First-principles data

We ran ωB97X-D3(BJ) on gaseous RhCp(CO)(CNMe) (name: carbonyl(cyclopentadienyl)(methyl isocyanide)rhodium) and found that its zero-point energy is 3.844 eV.

We ran ωB97X-D3(BJ) on gaseous V(OiPr) (name: isopropoxovanadium) and found that its zero-point energy is 2.666 eV.